Cs4Np3VS8 in R-3m was studied in r2SCAN+rVV10, where its magnetic moment per atom equals 0.88 Bohr magnetons per atom.

Within r²SCAN, orthorhombic sodium lithium chromium selenide NaLiCr2Se4 in No. 74 is found to have a magnetic moment per atom of 0.75 Bohr magnetons per atom.

tetragonal copper zinc tin selenide CuZn2SnSe4 in No. 121 was studied in r2SCAN+rVV10, where its shortest Cu–Se distance equals 2.39 angstrom, its shortest Zn–Se distance equals 2.46 angstrom and its shortest Sn–Se distance equals 2.73 angstrom.

rhombohedral nickel palladium germanide NiPd2Ge4 in No. 166 was studied in r²SCAN, where its PDOS(E_F) of nickel 3d orbitals per eV per atom of Ni equals 0.42, its PDOS(E_F) of palladium 4d orbitals per eV per atom of Pd equals 0.22, its PDOS(E_F) of germanium 4s orbitals per eV per atom of Ge equals 0.061 and its PDOS(E_F) of germanium 4p orbitals per eV per atom of Ge equals 0.31.

Within r²SCAN, orthorhombic MgPd2 intermetallic in No. 62 is found to have a C11 of 221 GPa, a C12 of 104 GPa, a C13 of 58.0 GPa, a C22 of 172 GPa, a C23 of 123 GPa and a C33 of 191 GPa.

Within r²SCAN, orthorhombic Ag4BrF3 in No. 65 is found to have a mean Bader effective charge Q_B of Ag of 0.68 e, a mean Bader effective charge Q_B of Br of -0.44 e and a mean Bader effective charge Q_B of F of -0.76 e.

Within r2SCAN+rVV10, monoclinic palladium vanadium selenide PdVSe4 in No. 8 is found to have a PDOS(E_F) of palladium 4d orbitals per eV per atom of Pd of 0.15, a PDOS(E_F) of vanadium 3d orbitals per eV per atom of V of 0.10 and a PDOS(E_F) of selenium 4p orbitals per eV per atom of Se of 0.15.

Within r2SCAN+rVV10, CsAg2AuS2 in C2/m is found to have an electric field gradient (EFG) V_zz at cesium nuclei of 6.83 ×10²¹ V/m², a (V_xx − V_yy)/V_zz at the Cs site of 0.43, a magnitude of C_Q(Cs) of 0.567 MHz, a highest zero-field quadrupole resonance frequency of the Cs nuclei of 0.119 MHz, an electric field gradient (EFG) V_zz at silver nuclei of -20.7 ×10²¹ V/m² and a (V_xx − V_yy)/V_zz at the Ag site of 0.12.

La8RuIrPt2 in P2/m was studied in r²SCAN, where its PDOS(E_F) of lanthanum 5d orbitals per eV per atom of La equals 0.86, its PDOS(E_F) of lanthanum 4f orbitals per eV per atom of La equals 0.079, its PDOS(E_F) of ruthenium 4d orbitals per eV per atom of Ru equals 0.13, its PDOS(E_F) of iridium 5d orbitals per eV per atom of Ir equals 0.092 and its PDOS(E_F) of platinum 5d orbitals per eV per atom of Pt equals 0.088.

Within r²SCAN, orthorhombic Sc3SbP in No. 59 is found to have a calculated E_g^SOC of 0.00 eV.

Within r2SCAN+U, Ti2V4O9 in P-3c1 is found to have an electron effective mass in the ab plane of 32 m₀ and an effective mass of electrons along the crystallographic c axis of 3.9 m₀.

Zintl phase sodium thallide was studied in r²SCAN, where its 6s-projected electron count per Tl site in the occupied bands equals 1.5, its DOS-weighted average of E − E_F over occupied Tl 6s states equals -6.71 eV, its 6p-projected electron count per Tl site in the occupied bands equals 2.2 and its DOS-weighted average of E − E_F over occupied Tl 6p states equals -2.35 eV.